a-InGaZnO4, O atom (bonded to 4 In; 2.46 Å from the defect) at an O vacancy (charge 0; the missing O was bonded to 3 In and 1 Zn; nearest metals In at 1.3 Å, In at 2.1 Å, Zn at 2.2 Å, In at 2.9 Å and Ga at 3.0 Å); r2SCAN (remark: such values missed their lab check; a learned potential made the glass); ¹⁷O quadrupole coupling constant (C_Q) -2.02 MHz; quadrupole asymmetry parameter η 0.65
Ru (#194), freestanding 1.07-nm-thick (0001)-oriented thin film, thickness of 5 atomic planes; RPBE on rescaled r²SCAN geometries (remark: this method missed its lab check on elements' work functions); work function 4.74 eV
monoclinic HfO2 (#14), Bi_Hf, M_tot = 1 μ_B at q = 0, M_tot = 0 μ_B at q = -1; r2SCAN (remark: one charge is never the lowest (negative U); the host also self-traps holes; such energies were too low in their lab check); Eem for hole capture at q = -1 (vertical, if radiative) 0.55 eV; Franck-Condon photoionization energy for hole release from charge 0 2.17 eV
isolated neutral Co–Ag diatomic system, zero of energy at infinitely separated atoms, lowest electronic state obtained; scalar-relativistic MP2 (remark: not checked against measurements; less sure, as one determinant describes the pair poorly); interaction potential at an internuclear distance of 1.1 Å 83.13 eV; interaction potential at an internuclear distance of 1.3 Å 33.59 eV
transfer of the acetylacetonate ligand from adsorbed Al(N(CH3)2)2(acac) to the Al/Sc-terminated Al3Sc(111) surface to leave adsorbed Al(N(CH3)2)2, acac: acetylacetonate; rev-vdW-DF2 (remark: DFT didn't follow the whole path); stretched Al-O bond length in the TS geometry (bond breaking) 3.05 Å; imaginary frequency of the transition state (magnitude, rigid slab) 67 cm-1; Bader charge on the adsorbate in the transition state (net) -2.54 e; ZPE(TS) − ZPE(reactant state) -0.02 eV
the gas-phase addition MoO2Cl2 + H2 → MoH(O)(OH)Cl2; transition-state theory with Eckart tunneling on ωB97M-V//ωB97X-D3(BJ) (remark: not checked against measurements; may be far slower at low pressure); log10 of the high-pressure-limit rate constant (cm³ molecule⁻¹ s⁻¹) at 100 °C -35.5; log10 of the high-pressure-limit rate constant (cm³ molecule⁻¹ s⁻¹) at 200 °C -30.9; log10 of the high-pressure-limit rate constant (cm³ molecule⁻¹ s⁻¹) at 300 °C -27.6; log10 of the high-pressure-limit rate constant (cm³ molecule⁻¹ s⁻¹) at 400 °C -25.3
adlayer of atomic N on Mo/N-terminated β-Mo2N(001), simulation cell of 1.08 nm² in the surface plane; RPBE//rev-vdW-DF2 (remark: not checked against measurements); E_form per adsorbate (mean, 0.9 nm⁻², N2(g) reference) -0.80 eV; E_form per adsorbate (mean, 5.6 nm⁻², N2(g) reference) -0.78 eV; E_form per adsorbate (mean, 11.1 nm⁻², N2(g) reference) -0.49 eV; E_form per adsorbate (mean, 12.0 nm⁻², N2(g) reference) -0.38 eV; E_form per adsorbate (mean, 13.0 nm⁻², N2(g) reference) -0.27 eV; E_form per adsorbate (mean, 14.8 nm⁻², N2(g) reference) -0.08 eV
clean Si(111)-2×2 with adatoms, band of the Si-B stretch of BH3 bonded to Si (mixed with the motion of the slab's own bonds; one mode per cell) at the reacting site after the step B2H6(g) → BH3* + BH3(g) (at an adatom and the nearest rest atom (bare Si and bare Si)), lateral cell size 1.5 nm²; rev-vdW-DF2 (remark: the product may have lower forms); ω_harm 530 cm-1
Pd/TiN(111) (single adatom, 1 ML NH adsorbed at next-layer N sites), before reaction with the surface; r²SCAN+rVV10 (remark: this method missed its lab check; an idealized termination); adatom binding energy Eb, free-atom reference (positive = bound) 1.50 eV
non-crystalline Ga-Zn oxide of metal composition Ga:Zn = 1:2, Zn atom (with a share of the trapped electrons; neighbours O at 1.94, 1.98 and 2.00 Å; nearest metal Zn at 2.50 Å; 1.76 Å from the defect) at an O vacancy holding one H (charge -1; as H on metal; the missing O was bonded to 4 Zn; nearest metals Zn at 1.6 Å, Zn at 1.8 Å, Zn at 1.9 Å, Zn at 2.1 Å and Zn at 2.9 Å); r²SCAN ΔSCF (remark: not checked against measurements; a learned potential made the glass; it may ionize in a larger cell; metals trap two of the electrons, and in HSE06 such forms are almost never as stable as charge +1; without the cell's charged background, about 0.2 eV higher per unit of positive charge); Zn 2p binding energy relative to the average for zinc in the defect-free film -0.61 eV
bare Mo(110), Mo(CO)6 adsorbed on a full inhibitor layer of methanesulfonic acid (bound by MeSO3H → CH3SO3* + ½ H2; 5.9 per nm²), less one molecule per cell,, 1.54 nm² cell; transition-state theory on r²SCAN+rVV10 (remark: not checked against measurements; the reference layer relaxed to a lower form; with estimated vibrations); activation energy for molecular desorption from the Arrhenius equation at 250 °C 0.35 eV; log10 A (s⁻¹), molecular desorption, 250 °C 16.4; log10 of the rate coefficient for molecular desorption in s⁻¹ at 150 °C 12.2; log10 of the rate coefficient for molecular desorption in s⁻¹ at 250 °C 13.0
Nb(110) with 7.3 F per nm² on its terrace, etch step *NbOF2 + *F → NbOF3(g) (the Nb is an adatom, and takes F from the terrace), 1.23 nm² cell; r²SCAN+rVV10 (remark: not checked against measurements; a higher saddle may lie on the way); activation barrier 0.22 eV; reverse activation energy from the adsorbed products 0.08 eV; overall energy barrier, desorption included (largest energy rise from any state to any later state) 3.33 eV